Computed values

ordered ScTa0.5Nb0.5O4 (space group P2, monoclinic) / SevenNet-l3i5 (machine-learned potential) / lowest optical-branch frequency at the BZ center (negative for an imaginary mode) 115.7 cm-1
SnPtS4 (space group P3m1, trigonal), biaxial ε∥ = -1%, (0001) plane / r2SCAN+rVV10 / theoretical VBM–CBM gap 1.24 eV
TiSi3VC5 (space group P3m1, trigonal), same cell size and shape as TiSi3TaC5 / LAK / net spin moment 0.07 μB per atom
Ti3Co8Al (space group P3m1, trigonal) / MACE-MPA-0 (machine-learned potential) (remark: without LO-TO splitting) / highest-frequency Γ mode without LO–TO splitting 365 cm-1
Hf2CoAl4 (space group Cm, monoclinic) / PBEsol / density of states N(E) averaged over approximately EF ± 0.2 eV 0.641 states/eV per atom
CsRb2I3Br6 (space group C2/m, monoclinic) / PBEsol+D3(BJ) / mean atomic volume 33.8 A^3/atom
MnCoSn (space group I4mm, tetragonal) / r2SCAN / net spin moment 1.84 μB per atom; vs experimental value: MnCoSn (Ni2In type, P63/mmc): saturation moment per atom 0.7 μB
ordered Ba0.5Ca0.5Se0.5Te0.5 (space group R3m, rhombohedral) / PET-MAD-S 1.6 (machine-learned potential) / lowest optical-branch frequency at the BZ center (negative for an imaginary mode) 86.40 cm-1